First-principles data

crystal  symmetry  system  functional  remark  result
wurtzite Al0.67Sc0.33N with Ga on 16.7% of the cation sites  -  (0001) film at +2% biaxial strain, one quasi-random Al24Sc16Ga8N48 cell, lowest unconstrained path found for polarization reversal in 48 formula units  HSE06 on r2SCAN+rVV10 geometries  -  computed VBM–CBM gap (at the transition state) 3.8 eV
platinum(V) fluoride  P21/c, no. 14  -  r2SCAN+rVV10//rev-vdW-DF2  not checked against measurements; open d shells are described poorly without a U  formation energy -1.3 eV/atom
elemental ruthenium  P63/mmc, no. 194  boron diffusing interstitially, at the highest-energy saddle point for 3D diffusion, B coordinated by 6 Ru  r²SCAN  -  lower B vibrational frequency ħω normal to the jump path in a rigid host lattice 34 meV; higher vibrational energy ħω of B perpendicular to the migration path (host atoms fixed) 143 meV
gaseous ZrCp2(OH)2  -  -  PBE0-D3(BJ)  -  minimum Zr-C distance from the central atom to a ligand 2.533 Å; d_max(Zr-C), center to ligand 2.562 Å; Zr-O internuclear separation (center-ligand) 1.990 Å; partial charge on the central Zr from IAO population analysis 1.48 e; net atomic charge of the central zirconium atom by Bader partitioning 2.36 e
amorphous In-Ga oxide (In:Ga = 1:1)  -  O atom (bonded to 1 In and 2 Ga at 1.86 to 2.17 Å), defect-free, quenched sample 4  r²SCAN  such values missed their lab check; a learned potential made the glass  C_Q(¹⁷O) 4.04 MHz; η (EFG) 0.31
elemental silicon  -  nearest-neighbor C_i–Pt_Si pair, charge +1, spin 1/2, about Cs symmetry, nucleus: Si with 1 C at 1.81 Å and 3 Si at 2.34 to 2.39 Å, 1.81 Å from the atom with the most spin  r2SCAN on HSE06 geometries  the isotropic part lacks core polarization  isotropic HFCC of ²⁹Si 28.7 MHz; ²⁹Si dipolar hyperfine coupling T (A∥ = a_iso + 2T) 0.99 MHz
H_O (one H on an O site) in amorphous In-Ga-Zn oxide with In:Ga:Zn = 2:1:3  -  -  HSE06 (relaxed in HSE06)  a learned potential made the glass; not checked against measurements; in r2SCAN it would probably ionise first at some sites  σ of the lowest single-hop Em over sites (H transfer from metal to metal, charge +1) 0.79 eV; inter-site standard deviation of the lowest single-step barrier, metal-bound H to hydroxyl, charge +1 0.33 eV
isolated system of one neutral chromium atom and one neutral cobalt atom  -  lowest potential curve found, separated-atom asymptote set to zero  scalar-relativistic CCSD(T)  not checked against measurements  interaction energy ΔE_int at 0.6 Å 551.9 eV; interaction energy ΔE_int at 0.7 Å 297.9 eV; interaction energy ΔE_int at 0.8 Å 170.1 eV; interaction energy ΔE_int at 0.9 Å 99.03 eV; interaction energy ΔE_int at 1 Å 57.26 eV; interaction energy ΔE_int at 1.1 Å 32.29 eV
H-saturated Ge(100)-2×1 (two H per dimer, one on each Ge)  -  band of the rock of CH3 bonded to N (the highest in wavenumber of 3 such; one mode per cell) at the reacting site after the step Ge-H* + SiMe3(NMe2) → Ge-NMe2* + SiHMe3, simulation cell of 1.3 nm²  r2SCAN+rVV10  the product may have lower forms  harmonic wavenumber 1252 1/cm
beta-gallium sesquioxide  C2/m, no. 12  point defect Al_Ga, tetrahedrally coordinated Ga site, neutral charge state, defect density 1×10^20 cm^-3  HSE06 (partly with r2SCAN force constants) + T-matrix and Boltzmann transport  the same calculation in r2SCAN missed its lab check  mean phonon-defect scattering rate at 1.5 THz (force-constant perturbation only) 0.038 ns⁻¹; mean phonon-defect scattering rate at 2 THz (force-constant perturbation only) 0.18 ns⁻¹; mean phonon-defect scattering rate at 3 THz (force-constant perturbation only) 0.87 ns⁻¹; mean phonon-defect scattering rate at 4 THz (force-constant perturbation only) 7.2 ns⁻¹; mean phonon-defect scattering rate at 6 THz (force-constant perturbation only) 8.2 ns⁻¹
A-lanthanum sesquioxide  -  point defect Zr_La, M_tot = 1 μ_B at q = 0, M_tot = 0 μ_B at q = -1  r²SCAN  from an extrapolated curve; such barriers missed their lab check, and real ones can be far lower  Marcus barrier height for electron trapping at the defect with charge 0 0.08 eV
gaseous ScCl3(NCMe)⁺  -  doublet, cation of: (acetonitrile)trichloroscandium  ωB97X-D3(BJ)  -  highest Hirshfeld atomic spin density on any Cl atom 0.50; Hirshfeld spin population on the acetonitrile ligand 0.00
amorphous InGaZnO4  -  Ga atom (bonded to 4 O; 3.46 Å from the defect) at an O vacancy (charge +2; the missing O was bonded to 1 Ga and 2 Zn; nearest metals Zn at 2.2 Å, Ga at 2.5 Å, Zn at 2.8 Å, Ga at 3.1 Å and Ga at 3.5 Å)  r²SCAN  not checked against measurements; a learned potential made the glass; without the cell's charged background, about 0.2 eV higher per unit of positive charge; with the core hole its sign may differ  initial-state Ga 1s core-level shift (CLS) from the mean Ga binding energy in the defect-free film -0.09 eV; initial-state Ga 1s core-level binding energy shift relative to the same atom in the defect-free structure 0.11 eV
Ni5Al3  Cmmm, no. 65  Ni-rich by 0.2 at.%, lattice parameter a smaller than b  PBEsol + dilute-defect thermodynamics  the same calculation in r2SCAN missed its lab check on diffusion in compounds  Q_eff for Al vacancy-mediated diffusion, ∥ b, 300 °C (E_f + Em) 3.38 eV; Q_eff for Ni vacancy-mediated diffusion, ∥ b, 300 °C (E_f + Em) 2.57 eV; Ea^eff (Ni_i, b axis, 300 °C), formation + migration 3.98 eV
Co(CO)4 adsorbate on the CoSi(100) slab with mixed Co–Si termination and a pre-existing Co adlayer of 20.5 atoms/nm²  -  A = 1.17 nm²  optB88-vdW//rev-vdW-DF2  the same calculation in rev-vdW-DF2 missed its lab check on clean surfaces; an adsorbed state may be short-lived; it may split as it lands  energy of adsorption (negative = exothermic) -4.30 eV
non-crystalline Al2O3 with 7.2 surface OH groups per square nanometer  -  reaction O-H* + SiH3Me → O-SiH2Me* + H2 (SiH3Me = methylsilane), supercell area of 1.11 nm²  r2SCAN+rVV10  one patch of a glass that a learned potential made; other bonds change too; the slab has a lower form  H-H separation at the saddle point (bond formed in the reaction) 1.00 Å; dTS(Si–O) of the bond formed in the reaction 1.66 Å; O–H separation at the saddle point for the bond that breaks 1.21 Å; Si–H separation at the saddle point for the bond that breaks 1.72 Å; minimum possible magnitude of the transition state's imaginary frequency 464 1/cm; ZPE(TS) − ZPE(separated reactants) -0.01 eV
a-MgSiO3  -  reaction Mg-O + H2O → Mg-OH + H-O of one molecule with one Mg-O bond, at one 1.97 Å bond picked for a low transition state and for a low product, with the attacked Mg bonded to 4 O, and the leaving O to 1 Si and 2 Mg at angles of 91° and 141° to the bond  PBE0-D3(BJ) on r2SCAN+rVV10 geometries  barely checked against measurements; a learned potential made the glass; other bonds change too; probably about 0.2 eV too low, to judge by coupled cluster on molecules; the search is unsure in glasses with a metal; the attacked bond doesn't fully break; a higher saddle may lie on the way  E(TS) − E(free molecule) − E(empty glass) -0.72 eV; barrier height from the molecule's lowest-energy configuration adjacent to the bond 0.78 eV
an isolated pair of neutral Si and Ga atoms  -  lowest electronic state found, relative to the separate atoms  scalar-relativistic ωB97M-V  not checked against measurements  interaction energy ΔE_int at 1.8 Å 0.646 eV; interaction energy ΔE_int at 2 Å -1.278 eV; interaction energy ΔE_int at 2.2 Å -2.071 eV
gaseous TaClBr3⁻  -  triplet, anion of: tribromochlorotantalum  ωB97X-D3(BJ)  -  ZPE 0.081 eV; harmonic frequency of the softest vibrational mode 27 1/cm; ω_max (harmonic) 344 1/cm
elementary step NHN* + * → NH* + N* on Mo(110)  -  -  rev-vdW-DF2  this method missed its lab check  ETS − EIS, with the adsorbed reactant as initial state 0.32 eV
amorphous Si3N4 surface with 4.3 NH2 nm⁻² and 4.3 NH nm⁻²  -  reaction APTES → C9H22NO3Si* + H* (by N-H scission, opening one of the surface's Si-N bonds; APTES = (3-aminopropyl)triethoxysilane), supercell area of 1.16 nm²  rev-vdW-DF2//r2SCAN+rVV10  not checked against measurements; its edge-sharing tetrahedra may be unusually reactive; one patch of a glass that a learned potential made; the slab has a lower form  E(adsorbed products) − E(separated reactants), with the surface annealed -1.07 eV
CO2(a) → CO(a) + O(a) on CoAl(110)-Al/Co  -  -  rev-vdW-DF2  this method missed its lab check  ETS − EIS, with the adsorbed reactant as initial state 0.24 eV; transition-state energy referenced to the vapour-phase reactant -0.66 eV
monoclinic hafnium(IV) oxide  P21/c, no. 14  nearest-neighbor Va_O–Va_O pair, charge -1, spin 1/2, on the O site with 4 Hf at a mean 2.20 Å and the O site with 4 Hf at a mean 2.20 Å, about Ci symmetry, nucleus: Hf with 7 O at 2.02 to 2.25 Å, 3.91 Å from the atom with the most spin, mean of 2 alike  PBEsol on HSE06 geometries  hardly checked against measurements for such a metal; the orbital term is left out, and may be large; the isotropic part lacks core polarization  ¹⁷⁷Hf Fermi contact hyperfine interaction 4.57 MHz; ¹⁷⁷Hf anisotropic hyperfine parameter b (A∥ = a + 2b) 0.17 MHz
a-MoO3 (4.1 OH/nm², model of Mo native oxide) vs. a-SiO2 (4.1 OH/nm²)  -  initial uptake of RuO4 with no inhibitor, partial pressure of the precursor: 10 Pa  transition-state theory on HSE06-D3(BJ)//r2SCAN+rVV10 (no better than guessing on published processes)  r2SCAN+rVV10 missed its lab check on sticking probabilities; first steps on ideal surfaces, not a film's selectivity; one patch of a glass that a learned potential made; the limits are for a further step that takes 1 s or no time; the slab has a lower form; this approach missed its lab check on selectivity; uptake on oxidised Mo is rough  lower limit of log10 of the uptake rate on oxidized Mo over that on SiO2 at 150 °C -10.1; lower limit of log10 of the uptake rate on oxidized Mo over that on SiO2 at 250 °C -10.4; lower limit of log10 of the uptake rate on oxidized Mo over that on SiO2 at 350 °C -10.5; log10 of the oxidized-Mo/SiO2 uptake rate ratio, upper limit, at 150 °C 13.3; log10 of the oxidized-Mo/SiO2 uptake rate ratio, upper limit, at 250 °C 13.4; log10 of the oxidized-Mo/SiO2 uptake rate ratio, upper limit, at 350 °C 13.4